Q: What does transition-state theory on optB88-vdW//r2SCAN+rVV10 (no better than guessing on published processes) give for the initial uptake of tetrakis(tert-butoxo)hafnium after the inhibitor 3-hexyne (100 Pa; a full layer wherever it stays) on bare W(110) versus amorphous Si3N4 with 4.3 NH2 and 4.3 NH per nm² (at 10 Pa precursor) (remark: r2SCAN+rVV10 missed its lab check on sticking probabilities; first steps on ideal surfaces, not a film's selectivity; one patch of a glass that a learned potential made; the slab has a lower form; this approach missed its lab check on selectivity; uptake on W(110) is rough)?
A: The log10 of the relative uptake rate on W(110) versus Si3N4 at 150 °C is -30.4, the log10 of the relative uptake rate on W(110) versus Si3N4 at 250 °C is -26.4 and the log10 of the relative uptake rate on W(110) versus Si3N4 at 350 °C is -22.5.